MnCs2Cl2F2 (I4/mmm) by HSE06 -> sizes of the largest moments within atomic spheres (Mn) 4.42 μB
SrPdIO6 (C2) by r2SCAN -> electron mass (normal to the bc plane) 2.7 m_e, electron mass (along b) 4.5 m_e